DFT results

| Formula | Space group | Functional | Remark | S (undoped, 300 K) [uV/K] | S (undoped, 600 K) [uV/K] | S (undoped, 900 K) [uV/K] |
|---|---|---|---|---|---|---|
| Pb₂Se₅ | P1 | r2SCAN+SOC | The undoped crystal's own electrons and holes change the coefficient by 10 μV/K or more up to 10¹⁸ per cm³ at 300 K, up to 10¹⁹ at 600 K and up to 10²⁰ at 900 K, and the second set's often at heavier doping and lower temperature too. Those values, of which some even have their sign reversed, hang on the gap, and on giving electrons and holes the same relaxation time. r2SCAN usually makes a gap too narrow. HSE06 gives these bands a gap of 0.59 eV | -180 | -151 | -128 |